amorphous indium-gallium oxide (3:1 In:Ga), O atom (bonded to 1 In and 2 Ga; 3.34 Å from the defect) at interstitial H (charge -1; as H on metal; nearest metals In at 1.7 Å, Ga at 2.3 Å, In at 3.0 Å, Ga at 3.2 Å and Ga at 3.2 Å)
functional: r2SCAN meta-GGA
remark: not checked against measurements; a learned potential made the glass; the structure isn't a minimum in HSE06; usually not the lowest form at this charge; includes a lasting rearrangement of the glass; without the cell's charged background, about 0.2 eV higher per unit of positive charge; with the core hole its sign may differ
initial-state O 1s binding-energy shift (relative to its element's mean in the defect-free film): -0.10 eV
initial-state O 1s binding-energy shift (relative to the same atom without the defect): 0.20 eV

IrAl in Pm-3m, free-standing 1.06 nm thick (110) film, 5 atomic layers, with 7.9 O atoms/nm² adsorbed in an ordered layer on the top face, 300 K, current along [1-10]
functional: RPBE on rescaled r²SCAN geometries
remark: not checked against measurements
ballistic conductance per width: 4.03 G₀/nm
ballistic conductance per cross-sectional area: 0.291 ×10¹⁵ S/m²
ratio to the bulk's ballistic conductance per area: 0.907
ratio to the bulk's conductivity (at the same constant relaxation time): 0.588
ratio to the clean film's ballistic conductance (along the same crystal direction): 0.552

the reaction Al(N(CH3)2)3* + Co(tmeda)Cl2* → Al(N(CH3)2)3Cl* + Co(tmeda)Cl* on Al/Co-terminated CoAl(110), tmeda: tetramethylethylenediamine
functional: r²SCAN+rVV10//rev-vdW-DF2
remark: this method puts whole depositions too far uphill; the energy of spin polarization is rev-vdW-DF2's; the slab's lower magnetic state isn't used
reaction energy (each species adsorbed separately): -0.73 eV

monoclinic HfO2 in P21/c, Ru on Hf's site, charge +2, spin 1, about C1 symmetry, nucleus: Hf with 7 O at 2.03 to 2.23 Å, 3.43 Å from the atom with the most spin
functional: DD-PBE0 on HSE06 geometries
remark: hardly checked against measurements for such a metal; the isotropic part lacks core polarization
isotropic ¹⁷⁷Hf hyperfine coupling a: 5.92 MHz
axial ¹⁷⁷Hf hyperfine coupling b (A∥ = a + 2b): 0.90 MHz

gaseous IrF3(NH2)⁻, triplet, anion of: amidotrifluoroiridium
functional: PBE0-D3(BJ)//ωB97X-D3(BJ)
remark: the singlet is spin-contaminated, so the true gap may differ much
electronic energy of the singlet relative to the triplet: 0.25 eV

carborundum (SiC) in P6_3mc, #186, one B atom in place of Si at a (4,4) stacking fault (quadruple Shockley type) on the (0001) plane, 4H, Zhdanov symbol read toward the Si-face, q = -1, referenced to its hexagonal site in bulk on the low-energy side of the polar stacking fault
functional: HSE06 on r²SCAN geometries (VASP)
remark: not checked against measurements; uncertain by about 0.01 eV from the potential step across the fault
site energy (0.9 Å from the fault's middle towards the anion face, in hexagonal stacking): 0.130 eV
site energy (1.6 Å from the fault's middle towards the cation face, in cubic stacking): 0.166 eV
site energy (4.1 Å from the fault's middle towards the cation face, in cubic stacking): 0.109 eV

α-quartz SiO2 in P3221, C on Si's site next to a vacancy of Si, charge -3, spin 1/2, about C1 symmetry, nucleus: O with 1 Si at 1.60 Å, with the most spin
functional: PBEsol on HSE06 geometries
remark: HSE06, which gave the structure, may spread the hole too far
isotropic ¹⁷O hyperfine coupling a: -62.5 MHz
axial ¹⁷O hyperfine coupling b (A∥ = a + 2b): -80.2 MHz
quadrupole coupling eQVzz/h of ¹⁷O: -8.25 MHz
net spin on the atom (in its Voronoi cell): 0.537 electrons

the gas-phase dissociative electron attachment e⁻ + AlHMe → AlH⁻ + CH3
functional: B2GP-PLYP-D3(BJ)//ωB97X-D3(BJ)
remark: not checked against measurements
thermochemical threshold energy at 0 K: 1.83 eV